First-principles data

We ran r²SCAN with HSE06 band edges on the V(S) defect in Al2 Bi1 S4 (space group P4/nnc) (defect formation energy minimized over growth conditions) and found that its formation energy in the +2 charge state with the Fermi level at the valence band maximum is -0.86 eV, its formation energy in the +1 charge state with the Fermi level at the valence band maximum is 1.25 eV, its formation energy in the 0 charge state with the Fermi level at the valence band maximum is 2.48 eV, its formation energy in the -1 charge state with the Fermi level at the valence band maximum is 5.04 eV and its formation energy in the -2 charge state with the Fermi level at the valence band maximum is 8.54 eV.
When Au1 Np1 O8 Te2 (space group C2/m) is calculated with r²SCAN+rVV10, the vertical distance between the top and bottom atoms of a layer is 4.82 Å, the bulk interlayer spacing is 5.53 Å and the shortest interlayer contact is 2.94 Å.
We ran r²SCAN+U on the (0001) Ni1 O3 Pt1 surface (space group R3̄) (top layer Ni, then 3 O) and found that its E_surf is 0.89 J m-2.
When the (100) As2 Ca4 S1 surface (space group I4̄2d) (top layer a half layer of Ca, then 2 S, from the bulk band edges) is calculated with r2SCAN meta-GGA, the E_vac − E_VBM is 3.51 eV.
We ran r²SCAN+rVV10 on the (010) C₈H₈Cu₂N₈ surface (space group P2₁/c) (top layer Cu, then N and, on the other side, top layer H, then H) and found that its γ_avg is 0.36 J m-2 and its average isotropic surface stress (positive = tensile) is -0.3 N/m.
When the (Y(Ti)–Mg(Ti)) defect complex in anatase titanium dioxide (space group I4₁/amd) is calculated with HSE06 hybrid DFT, the complex binding energy (Mg(Ti)[0] + Y(Ti)[-] -> (Mg(Ti)–Y(Ti))[-], energy cost of separating the pair) is 0.52 eV and the complex binding energy (Mg(Ti)[2-] + Y(Ti)[-] -> (Mg(Ti)–Y(Ti))[3-], energy cost of separating the pair) is -0.16 eV.
We ran r²SCAN+U on a substitutionally disordered alloy of LaTiₓY₁₋ₓO₃ (x = 0.125) (space group Pnma) and found that its average magnitude of the local Ti spin moment (atomic spheres) is 0.69 μB.
When the (10-11) surface of Sr2CuZnO2Se2 (space group P3m1) (ending in half a plane of O over Sr) is calculated with r2SCAN meta-GGA, the WF is 2.83 eV.
When Cu1 Mg9 O10 (space group C2/m) is calculated with r2SCAN meta-GGA, the volume per atom is 9.3 Å³ per atom.
When the N(O) defect in Ba4 Nb2 O12 Te1 (space group R3m) (Wyckoff 9b, (x, y, z) = (0.17, 0.83, 0.33)) is calculated with r²SCAN with HSE06 band edges, the photoluminescence linewidth at 300 K for recombination of a conduction-band electron with the defect in charge state 0 is 0.70 eV.
When Co on Zn's site in ZnSc2O4 (space group Fd-3m) is calculated with r²SCAN with HSE06 band edges (remark: further charges may be stable), the zero-phonon line for electron capture in charge state +1 is 3.10 eV, the Franck-Condon shift dFC for capture of an electron by a center of charge +1 is 0.95 eV, the mean phonon energy ħω for electron capture at q = +1 is 75 meV, the lower bound on the Huang–Rhys factor S for electron capture in charge state +1 is 12.6, the classical energy barrier to non-radiative electron capture by the defect in charge state +1 is 1.21 eV and the luminescence band maximum for radiative capture of an electron by the defect with charge +1 is 2.15 eV.
We ran r2SCAN meta-GGA on the (0001) facet of potassium fluorotitanate (K₂TiF₆) (space group P3̄m1) (top layer K, then 3 F) and found that its E_surf is 0.20 J m-2.